Computed values

a Si dangling bond (backed by three O) near the interface of SiO2 on the polar faces of 4H-SiC, 4.6 Å into the amorphous SiO2 from interface 1, the Si face, (0001), of 4H-SiC against SiO2, total charge 0, reaction: Si• + H2O → Si-OH + H by HISS (remark: one path at one site in one model; a higher saddle may be missing; not checked against measurements) → Ea (forward) 0.88 eV, reverse energy barrier 1.48 eV
silicon dangling bond back-bonded to three oxygen atoms near the interface of SiO₂ with Si₀.₇₅Ge₀.₂₅(110) coherently strained to Si, 4.3 Å into the amorphous SiO2 from interface 2, total charge 0, reaction: Si• + HF → Si-F + H by HISS (remark: one path at one site in one model; not checked against measurements) → Ea (forward) 0.88 eV, reverse energy barrier 1.94 eV, reaction energy -1.06 eV
O_3≡Si• defect near the SiO₂/Si(001) interface (model 4), 3.8 Å into the amorphous SiO2 from interface 1, total charge 0, reaction: Si• + H2 → Si-H + H by HISS (remark: one path at one site in one model; the same calculation in HSE06 missed its lab check) → Ea (forward) 0.42 eV, reverse energy barrier 0.25 eV, reaction energy 0.17 eV